We ran HSE06 on K on Ga's site in wurtzite GaN (P63mc) (charge +1, spin 3/2, about Cs symmetry, nucleus: Ga with 4 N at 1.92 to 1.94 Å, 1.94 Å from the atom with the most spin, mean of 4 alike) (remark: a state with opposed spins is lower; the ground state is unsure) and found that its ⁶⁹Ga quadrupole coupling constant is 16.2 MHz, its η_Q is 0.80, its spin-up minus spin-down electron count in the atom's Voronoi cell is -0.007 electrons, its s-orbital spin population in the atom's PAW sphere is -0.005 electrons, its p-projected spin magnetization within the atom's PAW sphere is -0.013 electrons and its N_d↑ − N_d↓ in the atom's PAW sphere is 0.008 electrons.
We ran PBEsol on HSE06 geometries on a pair made of calcium incorporated on the gallium sublattice and iron incorporated on the gallium sublattice in β-gallium oxide (C2/m, No. 12) (charge +1, spin 3/2, on the Ga site with 6 O at a mean 2.00 Å and the Ga site with 6 O at a mean 2.00 Å, about C1 symmetry, nucleus: Ga with 6 O at 1.91 to 2.11 Å, 3.06 Å from the atom with the most spin) (remark: the ground state is unsure) and found that its ⁶⁹Ga quadrupole coupling constant is 13.2 MHz and its spin-up minus spin-down electron count in the atom's Voronoi cell is 0.001 electrons.